## Mg4Pd3Bi (P4/mmm)
DFT-PBE results
density: 7.04 g/cm3
E$_{compound}$ − E$_{competing}$ phases: 45 meV atom⁻¹
atomization energy per atom: 3.00 eV atom⁻¹
total density of states (TDOS) at E$_{F}$: 0.30 per eV per atom

## SnAgSc (Pnma, orthorhombic), ISPIN = 1
DFT-r2SCAN results
density: 7.02 g/cm3
atomization energy per atom: 3.87 eV atom⁻¹
total density of states (TDOS) at E$_{F}$: 0.145 per eV per atom

## Ni$_{2}$F$_{5}$ (C2/c, monoclinic)
DFT-PBE results
density: 4.30 g/cm3
E$_{compound}$ − E$_{competing}$ phases: 56 meV atom⁻¹
atomization energy per atom: 3.77 eV atom⁻¹
total density of states (TDOS) at E$_{F}$: 0.55 per eV per atom

## Cd3Mn2S5 (I-4m2)
DFT-r2SCAN results
density: 4.25 g/cm3
E$_{compound}$ − E$_{competing}$ phases: 9 meV atom⁻¹
atomization energy per atom: 3.37 eV atom⁻¹

## AlMgAgF$_{6}$ (Pmma, orthorhombic)
DFT-r2SCAN results
density: 4.22 g/cm3
E$_{compound}$ − E$_{competing}$ phases: 23 meV atom⁻¹
atomization energy per atom: 4.73 eV atom⁻¹

## PbZn2O4 (Fd-3m)
DFT-r2SCAN results
density: 7.84 g/cm3
E$_{compound}$ − E$_{competing}$ phases: 48 meV atom⁻¹
atomization energy per atom: 3.75 eV atom⁻¹
total density of states (TDOS) at E$_{F}$: 0.03 per eV per atom

## ordered Mg$_{0.5}$Cd$_{0.5}$S (F$\bar{4}$3m, cubic)
r²SCAN+rVV10 results
density: 3.51 g/cm3
E$_{compound}$ − E$_{competing}$ phases: 34 meV atom⁻¹
atomization energy per atom: 3.53 eV atom⁻¹

## FeCs$_{5}$O$_{4}$ (Cmc2$_{1}$, orthorhombic)
r²SCAN+rVV10 results
density: 4.88 g/cm3
atomization energy per atom: 3.49 eV atom⁻¹

## AlGaCs$_{2}$H$_{4}$ (P2$_{1}$/m, monoclinic)
DFT-r2SCAN results
density: 3.28 g/cm3
E$_{compound}$ − E$_{competing}$ phases: 23 meV atom⁻¹
atomization energy per atom: 2.43 eV atom⁻¹

## Th$_{2}$KAsSe$_{3}$ (Cc, monoclinic)
DFT-r2SCAN results
density: 7.28 g/cm3
E$_{compound}$ − E$_{competing}$ phases: 104 meV atom⁻¹
atomization energy per atom: 5.05 eV atom⁻¹

## manganese trifluoride (MnF$_{3}$) (C2/m, monoclinic)
r²SCAN+U results
density: 3.87 g/cm3
E$_{compound}$ − E$_{competing}$ phases: 99 meV atom⁻¹
experiment: MnF3 (triclinic, distorted rhombohedral, P-1): density 3.66 g/cm³ (powder, X-ray diffraction)

## NbCoO$_{4}$ (C2/m, monoclinic), ISPIN = 1
r²SCAN+U results
density: 5.08 g/cm3